First-principles data

Within r2SCAN+rVV10, Bi:ZrO2 in the antipolar Pbca phase, 18.8 cation% Bi, with compensating V_O on 4.69% of O sites (0 GPa, Zr26Bi6O61 quasirandom supercell, single configuration) is found to have an average Bader charge per Bi atom of 1.96 e, an average Bader charge per Zr atom of 2.68 e and an average Bader charge per O atom of -1.33 e.